Computed values

When PtCoCu6 in P4/mmm (+2.4% biaxial strain in the (001) plane) is calculated with r²SCAN, the computed band gap is 0.0 eV.

When BaMg₂La in Fm3̄m (on the lattice of CaMg2La) is calculated with PBEsol+SOC, the density of states within about 0.2 eV of the Fermi level is 1.050 states/eV per atom.